Computed values

Al3In3Sb4As2 [Cm]
functional: MACE-MPA-0+D3(BJ) (machine-learned potential)
volume: 29.4 Å³ per atom

β-molybdenum disilicide, neutral Si vacancy, 27-atom cell
functional: LDA
calculated gap between filled and empty levels: 0.000 eV

Mg4Zn3CdTe8 [R3m]
functional: PET-OMat-S (machine-learned potential)
volume: 32.9 Å³ per atom

ScInO3 [R3c]
functional: MACE-MPA-0+D3(BJ) (machine-learned potential)
volume: 12.4 Å³ per atom

ZnMg3O4 [I4/mmm], (100) surface plane, 8.5 Å film
functional: HSE06@PBE
ionization potential: 6.26 eV

rock-salt NbC [Fm-3m]
functional: PBE
remark: doubtful
density of states within about 0.4 eV of the Fermi level: 0.387 states/eV per atom

Cu3Pt [P2/m], (100) surface plane, 4.2 Å film
functional: PBEsol
remark: doubtful: it includes the strain energy of another functional's geometry
surface energy: 2.51 J/m²

Zn5CdO6 [P3m1], S substituting for O (site 4 of 6), 1 in 24
functional: revPBE
remark: doubtful: it includes the strain energy of another functional's geometry
substitution energy: 1.71 eV

Si7C [P-43m], neutral Si on the C site, 32-atom cell, Si-rich
functional: r2SCAN
remark: doubtful: it includes the strain energy of another functional's geometry
formation energy: -0.33 eV

NaYS2 (sodium yttrium sulfide) [R-3m], (11-20) surface plane, 6.0 Å film
functional: BLYP
ionization potential: 4.02 eV

Al3GaP3As [R3m], (11-20) surface plane, 7.8 Å film
functional: PBEsol
remark: doubtful: it includes the strain energy of another functional's geometry
surface energy: 0.89 J/m²

Pd (palladium), thin (111)-oriented layer, about 13 Å thick, with Au for the outermost Pd
functional: PBEsol
work function: 5.30 eV

FeCrV2 [P4/mmm], (110) surface plane, 8.1 Å film
functional: PBE
remark: doubtful: it includes the strain energy of another functional's geometry
surface energy: 2.89 J/m²

Si5C [I-4m2]
functional: RPBE
density of states within about 0.4 eV of the Fermi level: 0.083 states/eV per atom

InScN2 [Pmmn]
functional: LAK
remark: doubtful: it includes the strain energy of another functional's geometry
formation energy: -0.99 eV per atom

BiNbLi2O6 [R3], neutral Nb on the Bi site, 40-atom cell
functional: PBEsol
mean outward shift of the defect site's first shell of neighbours: -0.118 Å
largest shift of a host atom: 0.218 Å